hafnium tin oxide (HfSnO₄) (space group I4₁/a, no. 88) by BEEF-vdW -> V/N 11.7 Å^3/atom
Lu₂S₂Te (space group Immm, no. 71) by PBEsol+D3(BJ) -> hole effective mass (harmonic mean over directions) 0.301 m_0
Mo-Al compound MoAl₂ (space group Cmmm, no. 65) by DFT (PBEsol) -> longitudinal acoustic velocity (polycrystalline average) 6.806 km s⁻¹, aggregate shear-wave velocity V_S 3.786 km s⁻¹, Debye temperature from elastic wave velocities 510.0 K
BaMnPF (space group P4/nmm, no. 129) by DFT-LDA (remark: doubtful: it includes the strain energy of another functional's geometry) -> ΔH_f -1.72 eV atom⁻¹
Ca-Ni-Sn compound CaNiSn (space group P4/nmm, no. 129) by OFR2 -> V/N 21.9 Å^3/atom
NaRa2O6Br (space group Fm-3m), -1% biaxial strain in the (001) plane by PET-MAD-S 1.6+D3(BJ) (machine-learned potential) -> lowest ω_opt(Γ) (< 0 if imaginary) 81.77 cm-1
Sr-Au-Ga compound SrAuGa₃ (space group I4mm, no. 107) by WC -> density of states N(E) averaged over approximately E_F ± 0.2 eV 0.346 states/eV per atom
ordered Rb₂Se₀.₅Te₀.₅ (space group R-3m, no. 166), -3.6% biaxial strain in the (11-20) plane, other dimensions held by hybrid DFT (HSE06) -> calculated E_gap 2.69 eV
SnS2 (space group Fd-3m), -3.6% uniaxial strain along [001] by DFT (PBEsol) -> strain energy 4.542 meV per atom, applied uniaxial stress (σ > 0 for tension) -1.684 GPa
rubidium tantalum fluoride (RbTaF₆) (space group Fm-3m, no. 225) by DFT-LDA -> ΔH_f -3.52 eV atom⁻¹
ZrWGeSi3 (space group P4mm) by r2SCAN+SOC -> density of states N(E) averaged over approximately E_F ± 0.2 eV 0.256 states/eV per atom
Ti-Mn-Fe compound Ti₃Mn₂Fe (space group P4/mmm, no. 123), +3% biaxial strain in the (001) plane by DFT (PBEsol) (remark: without LO-TO splitting) -> maximum zone-center phonon frequency (no LO-TO splitting) 332 cm-1
TiSi5C6 (space group P3m1) by GFN1-xTB (tight binding) -> compression modulus 194 GPa
InSe (space group C2/m), +1.5% biaxial strain in the (100) plane, other dimensions held by HSE06+D3 -> lowest ω_opt(Γ) (< 0 if imaginary) 67.72 cm-1
lead tin mercury sulfide (Pb₂Sn₂HgS₅) (space group Cm, no. 8), -0.75% biaxial strain in the (010) plane by MACE-MPA-0 (machine-learned potential) -> V/N 26.2 Å^3/atom
Sr2CdTeO6 (space group Fm-3m) by hybrid DFT (HSE06) -> ΔH_f -1.98 eV atom⁻¹